Calculated properties

Q: What does DFT-r2SCAN give for a complex of an As substitutional and a Se substitutional (As<sub>Si</sub>–Se<sub>Si</sub>) in Si (silicon) (charge state +1) (remark: such values missed their lab check; one k-point can split like atoms by about 0.3 eV; the frozen core may make Si's shifts 10 to 20% too large)?
A: The initial-state chemical shift of the Si 2p binding energy with respect to the defect-free host, averaged over 3 atoms located 2.9 Å from the center of the defect is 1.06 eV, the initial-state chemical shift of the Si 2p binding energy with respect to the defect-free host, averaged over 3 atoms located 3.3 Å from the center of the defect is 0.48 eV, the initial-state chemical shift of the Si 2p binding energy with respect to the defect-free host, averaged over 2 atoms located 3.9 Å from the center of the defect is 0.40 eV, the initial-state chemical shift of the Si 2p binding energy with respect to the defect-free host, averaged over 5 atoms located 4.1 Å from the center of the defect is 0.29 eV and the initial-state chemical shift of the Si 2p binding energy with respect to the defect-free host, averaged over 3 atoms located 4.6 Å from the center of the defect is 0.26 eV.

Q: What does DFT-r2SCAN give for a complex of interstitial O and interstitial O (O<sub>i</sub>–O<sub>i</sub>) in 4H-silicon carbide [P6<sub>3</sub>mc] (polytype 4H, defect charge 0, C position with 4-fold Si coordination at 1.88-1.90 Å) (remark: such values missed their lab check)?
A: The initial-state chemical shift of the Si 2p binding energy with respect to the defect-free host, averaged over 2 atoms located 3.0 Å from the center of the defect is 0.10 eV, the initial-state chemical shift of the C 1s binding energy with respect to the defect-free host, averaged over 2 atoms located 3.0 Å from the center of the defect is -0.23 eV, the initial-state chemical shift of the C 1s binding energy with respect to the defect-free host, averaged over 2 atoms located 3.1 Å from the center of the defect is 0.34 eV, the initial-state chemical shift of the C 1s binding energy with respect to the defect-free host, averaged over 2 atoms located 3.5 Å from the center of the defect is 0.01 eV and the C 1s binding energy shift relative to defect-free bulk in the initial-state approximation (single atom 3.8 Å from the defect centre) is 0.51 eV.

Q: What does DFT-r2SCAN give for a complex of a F-for-O substitution and a Si vacancy (F<sub>O</sub>–V<sub>Si</sub>) in alpha-quartz silica [P3<sub>2</sub>21] (charge state -3) (remark: such values missed their lab check; an unsure alignment; the frozen core may make Si's shifts 10 to 20% too large)?
A: The initial-state Si 2p core-level binding-energy shift relative to the perfect crystal (single atom 1.7 Å from the defect center, lower value of the 2 inequivalent sites at that distance) is -2.67 eV, the initial-state chemical shift of the silicon 2p binding energy, referenced to the perfect lattice, for the atom with the higher value of 2 distinct kinds lying 1.7 Å from the centre of the defect is -2.11 eV, the Si 2p binding energy shift relative to defect-free bulk in the initial-state approximation (single atom 3.6 Å from the defect centre) is -3.79 eV, the Si 2p binding energy shift relative to defect-free bulk in the initial-state approximation (single atom 4.2 Å from the defect centre) is -1.92 eV, the Si 2p binding energy shift relative to defect-free bulk in the initial-state approximation (single atom 4.5 Å from the defect centre) is -1.52 eV and the Si 2p binding energy shift relative to defect-free bulk in the initial-state approximation (single atom 5.7 Å from the defect centre) is -3.38 eV.

Q: What does DFT-r2SCAN give for a complex of a C-for-Si substitution and a P-for-Si substitution (C<sub>Si</sub>–P<sub>Si</sub>) in beta-silicon nitride [P6<sub>3</sub>/m] (charge state -1) (remark: such values missed their lab check)?
A: The Si 2p binding energy shift relative to defect-free bulk in the initial-state approximation (single atom 3.0 Å from the defect centre) is -0.47 eV, the N 1s binding energy shift relative to defect-free bulk in the initial-state approximation (single atom 3.5 Å from the defect centre) is 0.17 eV, the Si 2p binding energy shift relative to defect-free bulk in the initial-state approximation (single atom 3.6 Å from the defect centre) is -0.74 eV, the Si 2p binding energy shift relative to defect-free bulk in the initial-state approximation (single atom 3.8 Å from the defect centre) is -1.30 eV, the N 1s binding energy shift relative to defect-free bulk in the initial-state approximation (single atom 4.0 Å from the defect centre) is -0.47 eV and the initial-state N 1s core-level binding-energy shift relative to the perfect crystal (single atom 4.4 Å from the defect center, lower value of the 2 inequivalent sites at that distance) is -0.97 eV.